Computed values

When orthorhombic AlGaTi₂ (space group Cmmm) ((100) biaxial strain, ε = -1.5%) is calculated with DFT-PBE, the density of states within about 0.2 eV of the Fermi energy is 0.827 states/eV per atom, the mean magnitude of the group velocity on the Fermi surface is 3.266 10⁵ m/s, the E(ε) − E(0) is 5.260 meV/atom and the avg. in-plane stress (+ = tension) is -3.343 GPa.

When cubic CdV₂O₆ (cadmium metavanadate) (space group Fm3̄m) (under an applied pressure of 20 GPa) is calculated with DFT-PBE, the a-axis lattice constant is 7.277 Å, the ρ_calc is 5.349 g cm⁻³, the nearest-neighbor distance averaged over all atoms is 1.903 Å, the minimum first-shell coordination distance d_min of V is 1.819 Å, the distance from V to its farthest first-shell neighbor is 1.819 Å and the ΔV/V0 is -8.296 %. Experiment gives CdV2O6 (C2/m) at ambient pressure a density of 4280 kg/m³.